Computed values

r2SCAN+rVV10 gives tetragonal MgF$_{2}$(101) covered by monoclinic ZrO$_{2}$(110) a work of separation of 0.801 J/m², a shortest distance across of 2.12 Å and an interface dipole of -1.02 eV.

r2SCAN gives ZnS in P42/mnm a net moment of 0.00 μB per atom.

r2SCAN+rVV10 with HSE06 band edges gives Au(001)/delafossite-type CuAlO$_{2}$(01$\bar{1}$2) an electron barrier of 1.99 eV.

r2SCAN+rVV10 with HSE06 band edges gives a hexagonal WS$_{2}$(0001)/rhombohedral Te$_{4}$O$_{9}$(0001) stack a valence offset (film less substrate) of 2.16 eV and a conduction offset (film less substrate) of 0.0419 eV.

r2SCAN+rVV10 with HSE06 band edges gives Fm-3m SrF2(111) on P63/mmc InSe(0001) a valence offset (film less substrate) of -3.86 eV and a conduction offset (film less substrate) of 4.09 eV.

r2SCAN+rVV10 predicts that cubic ZrOS(100) covered by cubic KMgF$_{3}$(100), fit 2 has a work of separation of 1.51 J/m², a shortest distance across of 2.01 Å and an interface dipole of -1.17 eV.

r2SCAN+rVV10 predicts that tetragonal CuGaSe$_{2}$(110) covered by orthorhombic NdRhO$_{3}$(100) has a work of separation of 1.60 J/m², a shortest distance across of 1.88 Å and an interface dipole of -0.357 eV.

r2SCAN+rVV10 gives Ta(110)/orthorhombic perovskite-type CaTiO$_{3}$(100) a spacing of 1.30 Å.

r2SCAN gives TaV$_{2}$WB$_{2}$ in Amm2, No. 38 a net moment of 0.00 μB per atom.

r2SCAN+rVV10 with HSE06 band edges gives R-3m Ti5Al2C3(0001) on P63mc GaN(10-10) (remark: this method failed a lab check: a barrier's change between two metals on one substrate) an electron barrier of 0.774 eV and a hole barrier of 2.43 eV.

r2SCAN predicts that Nb$_{8}$AuIn in P4mm, No. 99 has a shear modulus of 44 GPa and a Young's modulus of 121 GPa.

r2SCAN+rVV10 gives a vertical MgAl$_{2}$S$_{4}$/SnSe$_{2}$ heterostructure of monolayers a binding energy of 12.2 meV/Å², a spacing of 3.57 Å and an interface dipole of -0.0596 eV.